## ZrMn6Ga2Sn4 (No. 191)
DFT (r2SCAN) results
density: 7.37 g/cm³
energy above competing phases: 13 meV/atom
cohesive energy: 3.56 eV/atom
states at Fermi level: 0.46 per eV per atom

## Sr7In3O2 (No. 65)
DFT (r2SCAN) results
density: 4.80 g/cm³
energy above competing phases: 6 meV/atom
cohesive energy: 3.43 eV/atom
states at Fermi level: 0.32 per eV per atom

## Cu2Ga2Se3S (No. 5)
DFT (r2SCAN) results
density: 5.30 g/cm³
energy above competing phases: 4 meV/atom
cohesive energy: 3.61 eV/atom

## TaSe4 (No. 15)
r2SCAN+rVV10 results
density: 6.87 g/cm³
energy above competing phases: 42 meV/atom
cohesive energy: 4.40 eV/atom
states at Fermi level: 0.21 per eV per atom

## Ca2ZnGa7 (No. 115)
DFT (r2SCAN) results
density: 5.41 g/cm³
energy above competing phases: 1 meV/atom
cohesive energy: 2.98 eV/atom
states at Fermi level: 0.21 per eV per atom

## CoPd2 (No. 71)
DFT (r2SCAN) results
density: 10.85 g/cm³
energy above competing phases: 32 meV/atom
cohesive energy: 4.30 eV/atom
states at Fermi level: 0.61 per eV per atom

## Ba5Bi2O2 (No. 12)
DFT (r2SCAN) results
density: 6.58 g/cm³
energy above competing phases: 277 meV/atom
cohesive energy: 3.92 eV/atom
states at Fermi level: 0.25 per eV per atom

## Sc2OSe2 (No. 12)
DFT (r2SCAN) results
density: 4.32 g/cm³
energy above competing phases: 44 meV/atom
cohesive energy: 5.74 eV/atom

## Cs2LiNbTe4 (No. 70)
r2SCAN+rVV10 results
density: 4.48 g/cm³
energy above competing phases: 25 meV/atom
cohesive energy: 3.47 eV/atom

## BaP8 (No. 2)
DFT (r2SCAN) results
density: 3.15 g/cm³
energy above competing phases: 3 meV/atom
cohesive energy: 3.64 eV/atom

## Ag2InGaTe4 (I-4)
r2SCAN+rVV10 results
density: 5.94 g/cm³
energy above competing phases: 1 meV/atom
cohesive energy: 3.05 eV/atom

## Ni2V4O9 (No. 9)
r2SCAN+U results
density: 5.22 g/cm³
energy above competing phases: 29 meV/atom

## CuBeGaSe3 (Cm)
DFT (r2SCAN) results
density: 5.20 g/cm³
energy above competing phases: 27 meV/atom
cohesive energy: 3.69 eV/atom

## BiS2 (No. 12)
r2SCAN+D4 results
density: 6.24 g/cm³
energy above competing phases: 13 meV/atom

## RuAsP (P2/m)
r2SCAN+rVV10 results
density: 7.34 g/cm³
energy above competing phases: 40 meV/atom
cohesive energy: 4.98 eV/atom
observed: RuAsP (loellingite, Pnnm): density 7.41 g/cm³ (298 K)

## Nb5AlSn2 (No. 140)
DFT (r2SCAN) results
density: 8.19 g/cm³
energy above competing phases: -29 meV/atom
cohesive energy: 5.57 eV/atom
states at Fermi level: 0.57 per eV per atom